SrLaMnO4 in I4mm, double counting: following, kelvin: 600 | PBEsol+DMFT at 600 K | magnetic ions' share of the states at the poorer edge of that gap 61 %
ZnV2O4 in Fd-3m, double counting: following, kelvin: 600 | PBEsol+DMFT at 600 K | magnetic ions' share of the states at the poorer edge of that gap 88 %
tetragonal MnCrGeO6 in P42nm, tetragonal, double counting: following, kelvin: 600 | PBEsol+DMFT at 600 K | magnetic ions' share of the states at the poorer edge of that gap 68 %
Li2FeO3 in C2/c, double counting: following, kelvin: 600 | PBEsol+DMFT at 600 K | magnetic ions' share of the states at the poorer edge of that gap 0.0 %
orthorhombic iron oxychloride in Pmmn, orthorhombic, double counting: following, kelvin: 600 | PBEsol+DMFT at 600 K | magnetic ions' share of the states at the poorer edge of that gap 33 %
CuMnO2 in C2/m, double counting: following, kelvin: 600 | PBEsol+DMFT at 600 K | magnetic ions' share of the states at the poorer edge of that gap 20 %
orthorhombic iron(II) sulfide in Pnma, orthorhombic, double counting: following, kelvin: 600 | PBEsol+DMFT at 600 K | magnetic ions' share of the states at the poorer edge of that gap 0.0 %
Y2FeSbO7 in Imma | PBEsol+DMFT at 600 K | magnetic ions' share of the states at the poorer edge of that gap 7 %